{"formula": "bare Ru(0001)", "case": "one impact of a neutral 25 eV O atom, incident along the normal, aimed at a point 0.1 Å from the highest Ru atom, on a line that passes 0.10 Å from Ru at the top and 1.48 Å from Ru 2.0 Å below the top, slab at 0 K, depths below the host's highest atom, negative above it", "xc": "r2SCAN molecular dynamics", "remark": "the pseudopotentials make the closest collision's repulsion too high; one trajectory, not a mean", "increase in potential energy at t = 0.5 fs [eV]": 0.22, "increase in potential energy at t = 4.1 fs [eV]": -1.78, "increase in potential energy at t = 7.6 fs [eV]": -4.26, "increase in potential energy at t = 11.9 fs [eV]": 19.58, "increase in potential energy at t = 12.5 fs [eV]": 21.88, "increase in potential energy at t = 17.8 fs [eV]": -3.61}
{"formula": "Au on Ta's site in amorphous TaB2", "case": "mean over sites", "xc": "DFT-r2SCAN", "remark": "not checked against measurements; a learned potential made the glass", "substitutional energy with respect to bulk gold and bulk tantalum [eV]": 3.43}
{"formula": "Mo3Si", "sg": "Pm-3n", "case": "Nb migration by the vacancy mechanism, on Mo's site, paired with a vacancy of Mo", "xc": "DFT-r2SCAN", "remark": "this method missed its lab check", "activation energy of diffusion at a fixed vacancy concentration [eV]": 3.30}
{"formula": "Al(acac)Cl2 adsorbed on Al-terminated NiAl(100)", "case": "acac: acetylacetonate", "xc": "r2SCAN+rVV10//rev-vdW-DF2", "remark": "the same calculation in rev-vdW-DF2 missed its lab check on binding energies; an adsorbate has partly split", "harmonic-oscillator adsorption free energy at 10 Pa, 200 °C [eV]": -2.34, "harmonic-oscillator adsorption free energy at 10 Pa, 300 °C [eV]": -2.02, "harmonic-oscillator adsorption free energy at 10 Pa, 400 °C [eV]": -1.71}
{"formula": "an N vacancy with added H and F near the interface of Si3N4 on the polar faces of GaN", "case": "1.2 Å into the amorphous Si3N4 from interface 1, the Ga face, (0001), of GaN against Si3N4", "xc": "TASK", "remark": "one site in one model; shallow levels aren't counted", "most stable defect charge state with the Fermi energy at the valence-band maximum of GaN [e]": 3, "favored charge state under n-type-limit conditions, E_F = E_C of GaN [e]": 1}
{"formula": "extra barium atom in porous organosilicate glass (SiCOH) with a 2:3 methyl-to-Si ratio", "case": "mean over the most stable site of each cell", "xc": "HSE06 on r2SCAN geometries", "remark": "not checked against measurements; the glass is a bond-switching model", "(2+/0) CTL above the VBM [eV]": 4.48}
{"formula": "cleavage of the Ge–Ge bond in the Ge cluster model Ge(GeH3)(OH)2-GeH3 by aqueous HF2⁻", "case": "6 additional explicit water molecules, 1 M etchant, associative mechanism", "xc": "ωB97M-V/C-PCM//B3LYP-D4", "remark": "this method missed its lab check; the change with temperature is unreliable; ωB97M-V's barriers for Ge and SiGe are far above those from measured etch rates", "decadic logarithm of the Eyring–Polanyi rate per bond in s⁻¹ at 80 °C with etchant at 1 mol dm⁻³": -6.7}
{"formula": "ordered Hf0.5Zr0.5O2", "sg": "Pc", "case": "Ga–Al complex (Ga_Hf–Al_Hf), polar orthorhombic phase, Hf and Zr in alternate (001) planes, charge -2, atom: Al with 6 O at 1.86 to 2.16 Å, part of the defect", "xc": "HSE06 ΔSCF on r2SCAN geometries", "remark": "such values missed their lab check, which had only other elements", "Al 2p core-level binding energy shift relative to substitutional Al on the Hf site in charge state -1 [eV]": -0.55}
{"formula": "O vacancy near the interface of a SiO2 layer on the polar faces of Al0.25Ga0.75N", "case": "1.1 Å into the amorphous SiO2 from interface 2, the N face, (000-1), of Al0.25Ga0.75N against SiO2, total charge 0, reaction: Si-Si + H2O → Si-OH + H-Si", "xc": "RPBE", "remark": "one path at one site in one model; the bonds that change differ from those named; an end point may not be fully relaxed; more than one step, with one saddle converged; the reactants have a lower arrangement; not checked against measurements", "E_a (forward) [eV]": 2.21}
{"formula": "H/Si(001)-(2×1)", "case": "loss peak (mostly the Si-H stretch of SiH bonded to two Si and Sn) in the infrared difference spectrum (after less before, reacting groups only, field normal to the surface, 20 cm-1 line width) of the step H* + H* → H2(g) (at neighbouring atoms of two dimers in one row (Si-H and Sn-H)), cell area 2.4 nm²", "xc": "r2SCAN+rVV10", "remark": "the product may have lower forms", "harmonic wavenumber [cm⁻¹]": 2157}
{"formula": "I-transfer step from adsorbed BHI2 to the Mo(111) surface, BHI2* → BHI* + I*", "xc": "harmonic transition-state theory on r2SCAN+rVV10//rev-vdW-DF2", "remark": "the same calculation in rev-vdW-DF2 missed its lab check on barriers; the saddle is mainly another motion than the bond's breaking; a reactant or product has no intact minimum; further bonds break past the saddle", "log₁₀ of the forward rate constant k_f (s⁻¹) at 200 °C": 12.2, "log₁₀ of the forward rate constant k_f (s⁻¹) at 300 °C": 12.3, "log₁₀ of the forward rate constant k_f (s⁻¹) at 400 °C": 12.3, "common logarithm of the reaction probability per molecule striking the surface from the gas at 300 °C": 0.0}
{"formula": "AlN with dual cation substitution by Mg (16.7%) and Si (16.7%) in the layered-hexagonal (h-BN-type) phase, layers held planar", "case": "film constrained in plane to the (0001) net of the wurtzite phase, equibiaxial strain -2%, alloy modeled by one Al32Mg8Si8N48 SQS", "xc": "r2SCAN+rVV10", "average effective coordination number of N": 3.3, "d_mean(N), bond length [Å]": 1.777}
{"formula": "gaseous VO(SiCl3)Cl2", "xc": "ωB97X-D3(BJ)", "remark": "a species has a lower, rearranged form", "dipole moment [D]": 0.68}
{"formula": "rutile SnO2", "sg": "P42/mnm", "case": "In on Sn's site next to In on Sn's site, charge -1, spin 1/2, about Cs symmetry, nucleus: In with 6 O at 2.09 to 2.25 Å, part of the defect, 2.25 Å from the atom with the most spin", "xc": "PBEsol on HSE06 geometries", "¹¹⁵In nuclear quadrupole coupling constant [MHz]": 127, "Voronoi spin population of the atom [electrons]": -0.004}
{"formula": "alpha-Al2O3", "case": "vacancy–Hf complex (Va_Al–Hf_Al), ground-state structure at each charge state q", "xc": "DFT-HSE06", "remark": "the supercell may bias an open shell's anisotropy; not checked against measurements", "change in defect formation energy at -1.5% volumetric strain under hydrostatic deformation, charge state 0 [meV]": 312, "change in defect formation energy at +1.5% volumetric strain under hydrostatic deformation, charge state 0 [meV]": -317, "formation enthalpy change of the defect in charge state 0 with -2% equibiaxial strain in the (001) plane [meV]": 347, "formation enthalpy change of the defect in charge state 0 with +2% equibiaxial strain in the (001) plane [meV]": -526, "change in defect formation energy at -1% strain under uniaxial stress along [100] for charge state 0, most favorable orientation [meV]": 20, "change in defect formation energy at +1% strain under uniaxial stress along [100] for charge state 0, most favorable orientation [meV]": -120}
{"formula": "CHCHCCHC* on Co/Si-terminated CoSi2(110)", "xc": "optB88-vdW//rev-vdW-DF2", "remark": "the same calculation in rev-vdW-DF2 missed its lab check", "reaction energy of formation from gaseous CH4 and gaseous H2 [eV]": 5.47}